First-principles data

r2SCAN+rVV10 predicts that Ga2HgSe2(0001) (R-3m, No. 166) (outermost layer Hg, subsurface Se, from the bulk band edges) has an ionization potential of 5.57 eV. HSE06 hybrid DFT gives the (110) surface of CsFe2Se3 (Cmcm) (ending in Se over Cs, from the bulk band edges) an ionization potential of 5.07 eV.